{"formula": "transition state of the gas-phase protolysis Rh(EtCp)(CO)2 + N2H4 → Rh(NH2NH)(CO)2 + EtCpH", "case": "singlet path; EtCpH: 1-ethylcyclopentadiene", "xc": "ωB97X-D3(BJ)", "breaking Rh–C bond length [angstrom]": 2.42, "Mayer bond index of the breaking Rh···C bond": 0.54, "breaking H–N bond length [angstrom]": 1.60, "Mayer bond index of the breaking H···N bond": 0.18, "incipient Rh–N bond distance [angstrom]": 2.04, "BO_Mayer(Rh–N) of the forming bond": 0.65}